Computed values

* BN2Na2Rb [I4/mmm, #139]: r2SCAN, of the electrons alone, at long wavelengths refractive index (RI) 1.768, birefringence 0.122
* F5O4P2Sn [I4/m, #87]: r2SCAN+rVV10 enthalpy of formation -2.47 eV atom⁻¹
* Br2O4Pb [Fddd, #70]: r²SCAN density 6.04 g/cm3, formation energy with respect to competing phases 313 meV atom⁻¹, energy of cohesion 2.57 eV atom⁻¹
* NaRaP [P63/mmc]: r2SCAN, of the electrons alone, at long wavelengths birefringence 0.163, refractive index (RI) 2.752